ZnNiAl4O8 (R3m) by r2SCAN+U => ⟨q_Bader⟩(Zn) 1.33 e, ⟨q_Bader⟩(Ni) 1.33 e, ⟨q_Bader⟩(Al) 2.58 e, ⟨q_Bader⟩(O) -1.63 e
Ti4Fe3Pd (P4/mmm) by DFT-r2SCAN => ⟨q_Bader⟩(Ti) 1.26 e, ⟨q_Bader⟩(Fe) -1.13 e, ⟨q_Bader⟩(Pd) -1.66 e
BaPdGa3 (Cmcm) by DFT-r2SCAN => 4p-projected electron count per Ga site in the occupied bands 2.2, centroid of the occupied Ga 4p PDOS (EF = 0) -2.74 eV
Cs2NaAsO4 (P21/m) by DFT-r2SCAN => Vzz(Na) 0.50 ×10²¹ V/m², (Vxx − Vyy)/Vzz at the Na site 0.25, abs(CQ) for Na 1.25 MHz, maximum sodium nuclear quadrupole resonance (NQR) frequency 0.631 MHz, Vzz(As) -1.28 ×10²¹ V/m², (Vxx − Vyy)/Vzz at the As site 0.46
CuVO4 (Imma) by r2SCAN+rVV10 => hole effective mass along the b axis 0.90 mₑ, effective mass of holes in the a direction 2.3 mₑ, effective mass of holes in the c direction 19 mₑ
Gd3Al4CmO12 (Pm) by DFT-r2SCAN => E_hull 2 meV per atom, energy of cohesion 6.77 eV/atom, ρ 8.11 g/cm^3, total magnetic moment 0.00 μB per formula unit, ΔEf with SOC -3.547 eV/atom
ScFe4B (P6/mmm) by DFT-r2SCAN => atomic volume 12.3 A^3/atom
Sr2Pt3O9 (I23) by DFT-r2SCAN => shear modulus 43.0 GPa, Young's modulus E 108 GPa, negative ratio of transverse to axial strain 0.25, ρ 7.51 g/cm^3, inverse volume compressibility 71.5 GPa, A^U 0.76
NaCuScTe3 (P21/m) by r2SCAN+rVV10 => Vzz(Na) 0.43 ×10²¹ V/m², (Vxx − Vyy)/Vzz at the Na site 0.01, abs(CQ) for Na 1.08 MHz, maximum sodium nuclear quadrupole resonance (NQR) frequency 0.540 MHz, Vzz(Cu) -2.52 ×10²¹ V/m², (Vxx − Vyy)/Vzz at the Cu site 0.74
Zr (P63/mmc) by DFT-r2SCAN => calculated Eg 0.00 eV; vs experiment: Zr (phase not stated): band gap 0 eV (a metal, no gap)
GaI (I4/mmm) by r2SCAN+rVV10 => splitting of the top two valence bands 1.01 eV
CaPtIn5 (P4/mmm) by DFT-r2SCAN => bulk modulus B0 62 GPa